DFT results

Calculations on Sc2SnS (space group R3m, #160) with DFT (r2SCAN) yield a R at λ = 450 nm of 46 %, a R at λ = 550 nm of 56 %, a R at λ = 633 nm of 56 % and a R at λ = 650 nm of 56 %.